Simulation summary

With DFT (r2SCAN), we obtain for the (100) Li$_{2}$Mg surface (space group #63) (slab thickness = 9.8 Å) a surface energy of 0.61 J/m2.

With DFT (PBEsol), we obtain for the neutral K$_{Lu}$ defect in potassium lutetium tetrafluoride (space group #166) (24 atoms per supercell) an average outward relaxation of the first-neighbor shell around the defect of 0.281 Å and a maximum host-atom displacement of 0.332 Å.

Calculations on the (100) surface of MoMn (space group Cmmm) (10.9 Å film) with DFT (PBE) yield a surface energy of 2.41 J/m2.

With DFT (PBE), we obtain for a (110) surface slab of CoFe (thickness ≈ 10 Å, Ga substituted for the outermost Fe) a mean NN distance of 2.415 Å, a thickness between the outermost atoms of 8.310 Å and a distance from a substituent to the closest unsubstituted atom of the slab of 2.474 Å.

Calculations on NbWSe$_{4}$ (space group #187) with optB88-vdW yield a density of electronic states g(E) within roughly 0.4 eV on either side of the Fermi level of 0.399 states/eV per atom.

With HSE06@PBE, we obtain for the (11$\bar{2}$0) ordered Ca$_{0.5}$Ba$_{0.5}$S surface (space group #166) (slab thickness = 8.5 Å) a theoretical band gap of 3.23 eV.

Calculations on a freestanding sheet of indium monosulfide (space group #12) (3 layers thick) with HSE06@PBE yield a valence band maximum below the vacuum level of 6.27 eV.

With PET-OMAD-S (machine-learned potential), we obtain for CuScW$_{2}$O$_{8}$ (space group #15) a mean atomic volume of 11.3 Å3/atom.